PBE gives CuRh2 in I4/mcm, tetragonal (+0.5% biaxial strain in the (100) plane) a total magnetic moment per atom of 0.59 μB per atom. r2SCAN predicts that MnO8SnTa2 in C2/m, monoclinic has a total magnetic moment per atom of 0.42 μB per atom. r2SCAN+rVV10 gives FeMnNi3Pd3 in Pmmm, orthorhombic (+2.4% uniaxial strain along [010]) a total magnetic moment per atom of 1.30 μB per atom. r2SCAN predicts that Co4Cu3FeMn4Ni4 in I4mm, tetragonal (at 5 GPa) has a total magnetic moment per atom of 1.58 μB per atom.